compound; symmetry; system; method; remark; result
HfPt9Sc2; #123; -; LDA; -; density of states within about 0.4 eV of the Fermi level 0.535 states/eV per atom
NiPSc; #62; (001) surface plane, t_film = 10.5 Å; HSE06; -; work function 2.70 eV
C3Si2Ti; #44; -; r2SCAN; -; "lattice constant a 3.140 Å; lattice constant b 9.579 Å; lattice constant c 4.488 Å"
ordered SrCu2As0.5Sb1.5; #115; As_Sb× center (4-fold site), 30-atom cell, μi = μi(pure element); HSE06; doubtful: it includes the strain energy of another functional's geometry; formation energy -0.14 eV
Sc2S2Se; Immm; -; LDA; -; theoretical band gap 1.08 eV
Hf2Mn3Fe; P63/mmc; (10-10) surface, 4.2 Å film; PBEsol; -; magnetic moment 1.39 μB/atom
Bi2HfMgNi2; #122; (110) surface plane, t_film = 4.4 Å; HISS; -; theoretical band gap 0.57 eV
C2SiTaTi2; #164; Si_C× center (next to 3 Ta and 3 Ti), 48 atoms per supercell; r2SCAN; -; "mean outward shift of the defect site's first shell of neighbours 0.154 Å; largest shift of a host atom 0.172 Å"